AlIn₃Te₄ in I422 by HSE06 hybrid DFT (remark: doubtful: the cell and its end members may not have kept one structure) -> E_mix (ref. InTe and AlTe, both I4/mcm) 96.76 meV per atom
Al₃InTe₄ in I4̄2m by HISS (remark: doubtful: the cell and its end members may not have kept one structure) -> E_mix (ref. InTe and AlTe, both I4/mcm) 98.97 meV per atom
AlInTe2 in I222 by HISS (remark: doubtful: the cell and its end members may not have kept one structure) -> E_mix (ref. InTe and AlTe, both I4/mcm) 9.640 meV per atom